First-principles data

formula  symmetry  case  theory  remark  work function φ [eV]
(10-10)-oriented W2Fe3P surface  P63/mmc  4.1 Å thick  DFT (PBEsol)  -  4.83
(100)-oriented Ca2BeN2 surface  I4/mmm  7.0 Å thick  r2SCAN meta-GGA  -  2.56
(101)-oriented Mg4Pd5Bi surface  P4/mmm  9.5 Å thick  DFT (PBEsol)  -  3.85
(110)-oriented IrNi3 surface  P4/mmm  7.3 Å thick  DFT-LDA  -  4.98
(110)-oriented VHfTaC3 surface  I4mm  6.6 Å thick  HSE03  -  3.41
(001)-oriented Pd5Ag2 surface  C2/c  3.6 Å thick  rev-vdW-DF2  doubtful  4.87
PtAu  P4/nmm  (100) surface, 11.2 Å film  HSE06 hybrid DFT  -  5.04
ScHfZn2  Fm-3m  (110) surface, 9.3 Å film  HISS  -  4.13
LaPdSb2  -  (100)-oriented slab, around 9 angstroms thick, outermost antimony swapped out for tin  HSE06 hybrid DFT  -  3.59
CoPt2Pd  R-3m  (11-20) surface, 5.4 Å film  HSE12  -  5.02
(110)-oriented TaWN2 surface  Cmc21  8.1 Å thick  BEEF-vdW  -  4.15
cubic Zr2C  Fd-3m  (001) surface, 7.0 Å film  vdW-DF3-opt1  -  3.76